| Formula | Theory | B-N bond length to the leaving ligand in the reactant [Å] | Total bond order to the leaving ligand (Wiberg-Mayer analysis) | Relaxed force constant of the bond that breaks [N/m] | Atoms-in-molecules (AIM) charge on the leaving ligand in the reactant [e] | Vertical bond dissociation energy, electronic energy only [kJ mol⁻¹] |
|---|---|---|---|---|---|---|
| gas-phase reaction B(NEt2)3 → B(NEt2)2 + NEt2 | PBE0-D3(BJ) | 1.439 | 1.12 | 517 | -0.75 | 483 |
| gas-phase reaction BCl2(NCO) → BCl2 + NCO | PBE0-D3(BJ) | 1.405 | 1.10 | 537 | -0.78 | 566 |